Relaxed structures from a DFT study of Y on Ga's site at the threading edge (a-type) dislocation in GaN (P63mc)

They can include metastable forms and reference structures, such as a clean host or a free molecule. Learned potentials proposed many of the starting structures, and made any amorphous part.

The defect in the dipole's cell (Ga339N340Y, charge -2), relaxed in r2SCAN:
680
Lattice="27.1054 0 -0.0001 1.511 27.6512 -0.0001 0 0 10.3674" pbc="T T T"
Ga 17.973 9.8 0.003
Ga 21.073 9.771 0.003
Ga 14.909 9.934 0.002
Ga 24.164 9.852 0.003
Ga 27.193 10.05 0.002
Ga 11.893 10.12 0.002
Ga 19.516 12.539 0.006
Ga 22.577 12.565 0.005
Ga 16.492 12.683 0.004
Ga 25.584 12.77 0.003
Ga 13.496 12.883 0.003
Ga 1.44 13.058 0.001
Ga 10.522 13.114 0.003
Ga 4.449 13.262 0.002
Ga 7.511 13.28 0.002
Ga 21.035 15.254 0.004
Ga 18.045 15.412 0.004
Ga 24.013 15.472 0.003
Ga 15.068 15.647 0.003
Ga 26.976 15.768 0.002
Ga 12.072 15.851 0.005
Ga 2.891 15.971 0.004
Ga 9.04 16.006 0.005
Ga 5.964 16.05 0.004
Ga 19.642 18.077 0.001
Ga 22.411 18.119 0.004
Ga 16.711 18.394 0.008
Ga 25.327 18.479 0.004
Ga 13.685 18.591 0.005
Ga 1.27 18.681 0.004
Ga 10.613 18.738 0.004
Ga 4.374 18.791 0.003
Ga 7.5 18.809 0.003
Ga 23.228 21.135 -0.001
Ga 15.541 21.271 0.003
Ga 9.108 21.537 -0.001
N 17.976 9.811 1.948
N 21.076 9.779 1.947
N 14.905 9.946 1.949
N 24.169 9.863 1.946
N 11.876 10.136 1.947
N 27.209 10.063 1.944
N 3.034 10.38 1.926
N 8.941 10.413 1.926
N 5.987 10.648 1.903
N 19.523 12.555 1.941
N 22.571 12.582 1.94
N 16.498 12.692 1.945
N 25.576 12.783 1.942
N 13.502 12.899 1.947
N 1.433 13.069 1.94
N 10.528 13.126 1.941
N 4.435 13.291 1.933
N 7.523 13.308 1.933
N 21.035 15.285 1.924
N 18.039 15.411 1.936
N 24.013 15.482 1.935
N 15.067 15.654 1.946
N 26.97 15.782 1.942
N 12.077 15.864 1.946
N 2.883 15.986 1.942
N 9.05 16.022 1.943
N 5.965 16.062 1.943
N 19.572 18.071 1.914
N 22.472 18.151 1.918
N 16.655 18.381 1.943
N 25.364 18.495 1.938
N 13.663 18.6 1.947
N 1.284 18.689 1.943
N 10.608 18.745 1.947
N 4.38 18.794 1.946
N 7.502 18.812 1.947
N 18.474 20.973 1.877
N 23.478 21.175 1.931
N 26.592 21.337 1.946
N 2.684 21.478 1.95
N 21.367 23.76 1.909
N 17.312 23.936 1.921
N 19.529 1.524 1.959
N 16.199 1.574 1.961
N 22.886 1.601 1.958
N 26.268 1.742 1.958
N 12.811 1.753 1.959
N 2.567 1.918 1.961
N 9.42 1.927 1.962
N 5.997 2.091 1.968
N 17.886 4.275 1.956
N 21.168 4.266 1.956
N 14.592 4.365 1.958
N 24.484 4.351 1.956
N 0.737 4.508 1.959
N 11.244 4.537 1.96
N 4.169 4.715 1.967
N 7.822 4.729 1.968
N 19.525 7.009 1.953
N 22.735 7.035 1.953
N 16.325 7.07 1.954
N 13.124 7.207 1.955
N 25.959 7.156 1.953
N 2.094 7.371 1.951
N 9.893 7.412 1.952
N 5.21 7.799 1.952
N 6.778 7.807 1.953
N 15.442 21.278 1.953
N 12.287 21.436 1.951
N 5.895 21.545 1.952
N 9.1 21.53 1.952
N 24.658 23.922 1.957
N 14.074 24.061 1.958
N 27.992 24.087 1.954
N 4.209 24.223 1.955
N 10.785 24.208 1.956
N 7.502 24.267 1.956
N 19.365 26.405 1.972
N 22.789 26.521 1.96
N 15.908 26.663 1.961
N 26.179 26.658 1.957
N 2.459 26.822 1.957
N 12.54 26.817 1.959
N 5.835 26.97 1.96
N 9.176 26.969 1.961
Y 19.274 22.951 2.436
Ga 19.868 19.888 2.5
Ga 22.116 19.992 2.498
Ga 17.858 0.645 2.584
Ga 21.226 0.707 2.589
Ga 14.462 0.838 2.59
Ga 24.608 0.841 2.587
Ga 0.901 1.008 2.588
Ga 11.08 1.005 2.589
Ga 4.313 1.175 2.585
Ga 7.679 1.175 2.586
Ga 16.224 3.425 2.587
Ga 19.523 3.373 2.587
Ga 22.845 3.438 2.588
Ga 12.88 3.588 2.588
Ga 26.196 3.575 2.588
Ga 2.489 3.756 2.592
Ga 9.499 3.768 2.592
Ga 5.997 3.969 2.593
Ga 17.91 6.115 2.591
Ga 21.137 6.104 2.591
Ga 14.689 6.206 2.59
Ga 24.379 6.184 2.59
Ga 0.532 6.338 2.589
Ga 11.449 6.372 2.589
Ga 3.818 6.531 2.591
Ga 8.176 6.548 2.591
Ga 19.519 8.843 2.596
Ga 16.401 8.907 2.596
Ga 22.65 8.868 2.596
Ga 13.323 9.046 2.596
Ga 25.757 8.985 2.597
Ga 1.698 9.19 2.597
Ga 10.289 9.237 2.597
Ga 4.608 9.551 2.592
Ga 7.376 9.564 2.591
Ga 17.977 11.64 2.597
Ga 21.056 11.605 2.597
Ga 24.129 11.691 2.597
Ga 14.94 11.786 2.597
Ga 27.147 11.901 2.595
Ga 11.939 11.983 2.595
Ga 3.004 12.197 2.595
Ga 8.968 12.231 2.595
Ga 5.984 12.401 2.595
Ga 19.509 14.371 2.595
Ga 22.574 14.396 2.595
Ga 16.49 14.523 2.595
Ga 25.575 14.614 2.593
Ga 13.51 14.744 2.595
Ga 1.433 14.898 2.594
Ga 10.52 14.957 2.595
Ga 4.442 15.094 2.597
Ga 7.5 15.112 2.597
Ga 21.042 17.08 2.583
Ga 18.044 17.228 2.591
Ga 24.003 17.305 2.588
Ga 15.099 17.496 2.596
Ga 26.934 17.618 2.593
Ga 12.096 17.703 2.595
Ga 2.859 17.809 2.595
Ga 9.041 17.846 2.595
Ga 5.946 17.884 2.595
Ga 16.907 20.2 2.593
Ga 25.089 20.313 2.584
Ga 13.82 20.436 2.588
Ga 1.124 20.515 2.586
Ga 4.307 20.624 2.589
Ga 7.496 20.644 2.59
Ga 10.672 20.578 2.59
Ga 23.032 22.977 2.581
Ga 15.685 23.115 2.584
Ga 26.369 23.162 2.583
Ga 2.581 23.312 2.585
Ga 12.397 23.273 2.587
Ga 5.866 23.383 2.587
Ga 9.131 23.369 2.587
Ga 21.151 25.592 2.582
Ga 17.54 25.727 2.587
Ga 24.524 25.753 2.583
Ga 14.184 25.896 2.585
Ga 27.91 25.92 2.585
Ga 4.177 26.066 2.585
Ga 7.505 26.113 2.586
Ga 10.827 26.052 2.586
N 17.853 0.687 4.55
N 16.223 3.447 4.549
N 19.525 3.393 4.549
N 22.838 3.452 4.549
N 12.892 3.601 4.549
N 26.184 3.594 4.548
N 17.915 6.123 4.544
N 21.131 6.115 4.544
N 14.713 6.211 4.543
N 24.352 6.19 4.543
N 0.449 6.332 4.539
N 11.535 6.362 4.54
N 3.56 6.495 4.52
N 8.438 6.511 4.521
N 19.516 8.841 4.54
N 16.403 8.9 4.54
N 22.643 8.865 4.539
N 13.34 9.035 4.538
N 25.741 8.976 4.536
N 1.659 9.174 4.532
N 10.331 9.219 4.534
N 4.536 9.54 4.503
N 7.45 9.553 4.503
N 17.967 11.626 4.536
N 21.055 11.594 4.536
N 24.137 11.677 4.535
N 14.935 11.773 4.538
N 27.153 11.887 4.535
N 11.937 11.967 4.538
N 2.999 12.193 4.526
N 8.974 12.227 4.527
N 5.985 12.367 4.515
N 19.497 14.344 4.527
N 22.585 14.37 4.526
N 16.487 14.515 4.534
N 25.584 14.601 4.532
N 13.507 14.731 4.54
N 1.44 14.887 4.533
N 10.514 14.946 4.536
N 4.448 15.077 4.531
N 7.494 15.095 4.532
N 21.036 17.01 4.499
N 18.075 17.232 4.52
N 23.985 17.293 4.517
N 15.131 17.496 4.541
N 26.919 17.607 4.536
N 12.105 17.692 4.541
N 2.854 17.799 4.537
N 9.039 17.835 4.54
N 5.944 17.875 4.538
N 20.227 19.848 4.549
N 21.8 19.874 4.538
N 24.943 20.299 4.54
N 13.881 20.431 4.547
N 28.185 20.512 4.544
N 4.294 20.624 4.544
N 7.496 20.643 4.545
N 10.688 20.575 4.546
N 2.569 23.323 4.548
N 5.864 23.392 4.548
N 9.137 23.376 4.549
N 27.9 25.94 4.549
N 21.213 0.708 4.555
N 14.471 0.848 4.553
N 24.6 0.861 4.55
N 0.896 1.034 4.551
N 11.085 1.025 4.553
N 4.316 1.206 4.556
N 7.677 1.203 4.556
N 2.471 3.771 4.555
N 9.517 3.779 4.556
N 5.998 4.03 4.568
N 17.109 20.23 4.555
N 22.905 22.96 4.563
N 15.763 23.116 4.561
N 26.328 23.165 4.551
N 12.422 23.28 4.552
N 21.06 25.577 4.563
N 17.598 25.728 4.558
N 24.496 25.761 4.55
N 14.199 25.911 4.551
N 4.177 26.088 4.551
N 7.506 26.129 4.55
N 10.829 26.071 4.552
N 19.216 22.935 4.689
Ga 4.883 7.714 5.088
Ga 7.109 7.724 5.087
Ga 19.528 1.546 5.177
Ga 16.194 1.601 5.177
Ga 22.876 1.61 5.179
Ga 12.819 1.764 5.179
Ga 26.26 1.761 5.178
Ga 2.562 1.938 5.178
Ga 9.427 1.944 5.178
Ga 5.998 2.123 5.175
Ga 17.886 4.284 5.178
Ga 21.167 4.277 5.178
Ga 14.596 4.375 5.176
Ga 24.473 4.359 5.177
Ga 0.716 4.513 5.174
Ga 11.265 4.538 5.174
Ga 4.125 4.734 5.18
Ga 7.868 4.746 5.18
Ga 19.523 7.008 5.182
Ga 22.721 7.035 5.181
Ga 16.336 7.066 5.181
Ga 13.168 7.2 5.178
Ga 25.913 7.15 5.179
Ga 1.947 7.356 5.179
Ga 10.043 7.394 5.179
Ga 17.973 9.8 5.187
Ga 21.073 9.771 5.187
Ga 14.909 9.934 5.186
Ga 24.164 9.852 5.187
Ga 27.193 10.05 5.186
Ga 11.894 10.12 5.186
Ga 3.01 10.376 5.181
Ga 8.967 10.408 5.181
Ga 5.989 10.57 5.17
Ga 19.516 12.54 5.19
Ga 22.577 12.566 5.189
Ga 16.492 12.684 5.188
Ga 25.584 12.77 5.186
Ga 13.496 12.884 5.187
Ga 1.44 13.058 5.185
Ga 10.523 13.114 5.186
Ga 4.449 13.262 5.186
Ga 7.511 13.28 5.186
Ga 21.034 15.255 5.189
Ga 18.046 15.413 5.188
Ga 24.013 15.473 5.186
Ga 15.069 15.65 5.188
Ga 26.976 15.769 5.186
Ga 12.072 15.852 5.188
Ga 2.891 15.971 5.188
Ga 9.041 16.006 5.189
Ga 5.964 16.05 5.188
Ga 19.638 18.084 5.186
Ga 22.409 18.121 5.182
Ga 16.718 18.401 5.191
Ga 25.325 18.48 5.188
Ga 13.688 18.593 5.189
Ga 1.269 18.681 5.187
Ga 10.614 18.738 5.188
Ga 4.374 18.791 5.187
Ga 7.5 18.809 5.187
Ga 18.834 21.109 5.223
Ga 23.221 21.14 5.175
Ga 15.554 21.276 5.179
Ga 26.508 21.333 5.179
Ga 12.324 21.439 5.183
Ga 2.658 21.486 5.181
Ga 9.109 21.537 5.183
Ga 5.89 21.554 5.183
Ga 21.057 23.7 5.228
Ga 17.52 23.886 5.216
Ga 24.578 23.92 5.183
Ga 14.129 24.071 5.181
Ga 27.967 24.103 5.18
Ga 4.204 24.243 5.179
Ga 10.799 24.224 5.181
Ga 7.504 24.284 5.18
Ga 19.353 26.48 5.17
Ga 22.748 26.502 5.179
Ga 15.933 26.656 5.181
Ga 26.161 26.674 5.179
Ga 2.454 26.847 5.179
Ga 12.549 26.835 5.18
Ga 5.839 26.996 5.178
Ga 9.175 26.992 5.178
N 19.528 1.527 7.142
N 16.197 1.58 7.144
N 22.873 1.584 7.143
N 12.817 1.744 7.143
N 26.263 1.736 7.142
N 2.566 1.916 7.144
N 9.423 1.924 7.146
N 17.886 4.275 7.14
N 21.169 4.266 7.14
N 24.48 4.345 7.14
N 14.591 4.367 7.141
N 0.735 4.505 7.143
N 11.246 4.534 7.144
N 19.525 7.009 7.137
N 22.734 7.034 7.137
N 16.325 7.07 7.138
N 13.123 7.208 7.138
N 25.957 7.154 7.137
N 2.093 7.37 7.135
N 9.894 7.411 7.136
N 5.211 7.799 7.136
N 6.779 7.806 7.136
N 17.976 9.812 7.132
N 21.076 9.78 7.131
N 14.905 9.947 7.133
N 24.169 9.863 7.13
N 11.877 10.138 7.13
N 27.209 10.061 7.128
N 3.034 10.379 7.11
N 8.941 10.414 7.11
N 5.987 10.648 7.087
N 19.523 12.557 7.124
N 22.57 12.583 7.124
N 16.499 12.695 7.129
N 25.577 12.78 7.126
N 13.504 12.904 7.131
N 1.433 13.068 7.123
N 10.529 13.127 7.125
N 4.435 13.291 7.117
N 7.523 13.309 7.117
N 21.032 15.29 7.109
N 18.04 15.418 7.121
N 24.017 15.476 7.118
N 15.074 15.668 7.131
N 26.97 15.781 7.126
N 12.08 15.867 7.13
N 2.883 15.986 7.126
N 9.052 16.023 7.127
N 5.966 16.063 7.127
N 19.564 18.095 7.098
N 22.48 18.129 7.094
N 16.678 18.417 7.125
N 25.363 18.494 7.124
N 13.672 18.606 7.13
N 1.284 18.69 7.127
N 10.613 18.746 7.131
N 4.38 18.795 7.13
N 7.504 18.813 7.131
N 23.472 21.164 7.105
N 15.467 21.284 7.127
N 26.587 21.336 7.129
N 12.3 21.437 7.135
N 2.682 21.478 7.133
N 5.896 21.545 7.135
N 9.105 21.53 7.136
N 24.593 23.905 7.143
N 14.117 24.056 7.14
N 27.975 24.083 7.139
N 4.205 24.222 7.139
N 10.797 24.206 7.141
N 7.505 24.266 7.14
N 19.356 26.451 7.143
N 22.74 26.469 7.146
N 15.932 26.633 7.144
N 26.162 26.645 7.142
N 2.455 26.819 7.141
N 12.549 26.811 7.143
N 5.835 26.969 7.144
N 9.179 26.967 7.145
N 5.997 2.09 7.152
N 4.168 4.713 7.151
N 7.823 4.728 7.152
N 18.569 21.137 7.157
N 21.061 23.638 7.202
N 17.494 23.875 7.185
Ga 19.907 19.92 7.688
Ga 22.135 19.961 7.675
Ga 17.856 0.662 7.77
Ga 21.209 0.679 7.766
Ga 14.47 0.823 7.77
Ga 24.601 0.832 7.77
Ga 0.898 1.006 7.771
Ga 11.083 1.001 7.772
Ga 4.313 1.174 7.769
Ga 7.681 1.173 7.769
Ga 16.221 3.428 7.771
Ga 19.525 3.374 7.771
Ga 22.84 3.428 7.771
Ga 12.883 3.583 7.771
Ga 26.194 3.571 7.771
Ga 2.488 3.755 7.775
Ga 9.5 3.766 7.775
Ga 5.998 3.968 7.776
Ga 17.911 6.115 7.775
Ga 21.137 6.104 7.774
Ga 14.688 6.207 7.774
Ga 24.378 6.18 7.774
Ga 0.531 6.336 7.773
Ga 11.45 6.37 7.773
Ga 3.818 6.53 7.775
Ga 8.176 6.547 7.775
Ga 19.519 8.843 7.779
Ga 16.401 8.907 7.78
Ga 22.65 8.868 7.779
Ga 13.323 9.047 7.78
Ga 25.757 8.984 7.78
Ga 1.698 9.189 7.781
Ga 10.29 9.238 7.781
Ga 4.609 9.551 7.775
Ga 7.377 9.564 7.774
Ga 17.977 11.641 7.781
Ga 21.055 11.605 7.78
Ga 24.129 11.691 7.78
Ga 14.941 11.788 7.78
Ga 27.148 11.899 7.778
Ga 11.941 11.986 7.778
Ga 3.004 12.196 7.778
Ga 8.969 12.232 7.778
Ga 5.984 12.402 7.779
Ga 19.508 14.372 7.779
Ga 22.572 14.398 7.778
Ga 16.492 14.527 7.779
Ga 25.577 14.61 7.777
Ga 13.515 14.751 7.778
Ga 1.434 14.898 7.778
Ga 10.522 14.958 7.779
Ga 4.442 15.094 7.781
Ga 7.502 15.112 7.781
Ga 21.034 17.088 7.763
Ga 18.047 17.237 7.775
Ga 24.008 17.295 7.773
Ga 15.115 17.515 7.777
Ga 26.935 17.618 7.777
Ga 12.103 17.706 7.778
Ga 2.859 17.81 7.778
Ga 9.044 17.847 7.779
Ga 5.948 17.885 7.778
Ga 16.951 20.244 7.766
Ga 25.086 20.313 7.768
Ga 13.839 20.442 7.77
Ga 1.121 20.516 7.769
Ga 4.307 20.625 7.772
Ga 7.498 20.645 7.774
Ga 10.679 20.58 7.773
Ga 19.154 22.911 7.819
Ga 22.948 22.936 7.757
Ga 15.734 23.107 7.763
Ga 26.342 23.158 7.762
Ga 2.574 23.311 7.768
Ga 12.418 23.273 7.768
Ga 5.866 23.383 7.77
Ga 9.137 23.369 7.77
Ga 21.052 25.557 7.763
Ga 17.595 25.721 7.77
Ga 24.497 25.738 7.767
Ga 14.198 25.891 7.771
Ga 27.902 25.917 7.769
Ga 4.175 26.065 7.769
Ga 7.507 26.112 7.769
Ga 10.832 26.051 7.77
N 17.854 0.685 9.741
N 21.217 0.717 9.732
N 14.469 0.853 9.733
N 24.601 0.863 9.732
N 0.896 1.034 9.735
N 11.084 1.026 9.736
N 4.316 1.206 9.739
N 7.677 1.203 9.74
N 16.223 3.447 9.733
N 19.525 3.394 9.733
N 22.839 3.455 9.73
N 12.891 3.602 9.732
N 26.184 3.595 9.731
N 2.472 3.771 9.739
N 9.516 3.78 9.739
N 17.915 6.123 9.728
N 21.131 6.115 9.728
N 14.713 6.211 9.727
N 24.352 6.191 9.726
N 0.449 6.332 9.723
N 11.535 6.363 9.723
N 3.56 6.496 9.704
N 8.438 6.512 9.704
N 19.516 8.841 9.723
N 16.403 8.9 9.723
N 22.643 8.866 9.723
N 13.34 9.035 9.722
N 25.741 8.976 9.72
N 1.659 9.174 9.716
N 10.331 9.219 9.717
N 4.536 9.541 9.687
N 7.45 9.553 9.687
N 17.967 11.626 9.72
N 21.055 11.594 9.719
N 24.138 11.676 9.718
N 14.935 11.773 9.722
N 27.153 11.886 9.719
N 11.937 11.967 9.722
N 3 12.193 9.709
N 8.974 12.227 9.71
N 5.985 12.367 9.699
N 19.497 14.344 9.71
N 22.587 14.369 9.709
N 16.487 14.514 9.718
N 25.584 14.6 9.716
N 13.506 14.73 9.722
N 1.44 14.887 9.717
N 10.514 14.945 9.72
N 4.448 15.077 9.714
N 7.494 15.095 9.715
N 21.041 17.008 9.681
N 18.075 17.233 9.705
N 23.986 17.292 9.703
N 15.128 17.494 9.721
N 26.92 17.606 9.719
N 12.104 17.691 9.724
N 2.855 17.798 9.721
N 9.039 17.835 9.723
N 5.944 17.875 9.722
N 20.238 19.836 9.726
N 21.812 19.871 9.729
N 17.078 20.217 9.712
N 24.946 20.299 9.725
N 13.876 20.43 9.73
N 28.186 20.512 9.727
N 4.295 20.624 9.727
N 7.495 20.643 9.728
N 10.686 20.574 9.729
N 22.942 22.951 9.716
N 15.732 23.104 9.724
N 26.335 23.165 9.728
N 2.57 23.323 9.73
N 12.416 23.279 9.731
N 5.864 23.392 9.731
N 9.135 23.376 9.731
N 21.068 25.607 9.731
N 17.595 25.748 9.733
N 24.499 25.763 9.734
N 14.198 25.912 9.736
N 27.901 25.941 9.732
N 4.178 26.088 9.734
N 7.506 26.129 9.734
N 10.828 26.071 9.735
N 5.998 4.031 9.752
N 19.198 22.928 9.841
Ga 4.883 7.714 10.271
Ga 7.109 7.724 10.27
Ga 18.79 21.052 10.339
Ga 21.195 23.748 10.338
Ga 19.529 1.547 10.361
Ga 16.193 1.601 10.361
Ga 22.879 1.616 10.36
Ga 12.817 1.767 10.362
Ga 26.262 1.763 10.361
Ga 2.563 1.939 10.361
Ga 9.426 1.944 10.362
Ga 5.998 2.123 10.359
Ga 17.886 4.284 10.362
Ga 21.167 4.278 10.362
Ga 14.596 4.375 10.361
Ga 24.474 4.361 10.36
Ga 0.717 4.514 10.358
Ga 11.264 4.539 10.357
Ga 4.125 4.734 10.363
Ga 7.868 4.747 10.364
Ga 19.523 7.008 10.365
Ga 22.721 7.035 10.365
Ga 16.336 7.066 10.364
Ga 13.168 7.2 10.362
Ga 25.914 7.151 10.363
Ga 1.947 7.356 10.363
Ga 10.042 7.394 10.363
Ga 3.011 10.376 10.365
Ga 8.967 10.408 10.365
Ga 5.989 10.57 10.354
Ga 26.512 21.333 10.363
Ga 12.319 21.439 10.366
Ga 2.659 21.486 10.365
Ga 5.89 21.554 10.366
Ga 17.439 23.91 10.35
Ga 24.602 23.924 10.362
Ga 14.113 24.071 10.366
Ga 27.972 24.104 10.361
Ga 4.205 24.244 10.362
Ga 10.795 24.224 10.363
Ga 7.504 24.284 10.363
Ga 19.354 26.474 10.364
Ga 22.759 26.521 10.358
Ga 15.929 26.666 10.365
Ga 26.166 26.678 10.361
Ga 2.456 26.848 10.362
Ga 12.547 26.837 10.363
Ga 5.839 26.996 10.361
Ga 9.174 26.992 10.361
